Calculated properties

DFT-PBE gives Sc3Al2N5 [R-3m] a lattice constant a of 3.080 Å and a lattice constant c of 37.66 Å.
rev-vdW-DF2 gives ordered GeS0.25Se0.75 [Pmc2_1] a lattice constant a of 3.840 Å, a b-axis length of 8.723 Å, a lattice constant c of 10.91 Å, a theoretical density of 5.085 g/cm^3, an average nearest-neighbor distance of 2.542 Å and a mean interlayer distance of 5.455 Å.
DFT-PBE predicts that Ge2 Ir1 Ni1 [Pmn2_1] has a lattice constant a of 3.629 Å, a b-axis length of 5.388 Å, a lattice constant c of 6.146 Å, a theoretical density of 10.95 g/cm^3, an average nearest-neighbor distance of 2.430 Å and a minimum nearest-neighbour distance of 2.430 Å.
DFT (LDA) predicts that a freestanding sheet of As2 Se3 has a lattice constant a of 3.689 Å, a b-axis length of 9.245 Å and a thickness d from the bottommost to the topmost atom of 5.627 Å.